With DFT-r2SCAN, we obtain for HfY₄CN₄ in I4/m, No. 87 a formation energy from the elements of -1.77 eV atom⁻¹.

With DFT-HSE06, we obtain for AlPd₆ in R-3, No. 148 (remark: doubtful: it includes the strain energy of another functional's geometry) a formation energy from the elements of -0.49 eV atom⁻¹.

With PET-OMat-S (machine-learned potential), we obtain for Ni₃Mg₂As in P6₃/mmc, No. 194 a formation energy from the elements of -0.38 eV atom⁻¹.

Calculations on NiCu₃Te₂Se₂ in Cmm2, No. 35 with DFT-r2SCAN yield a formation energy from the elements of -0.13 eV atom⁻¹.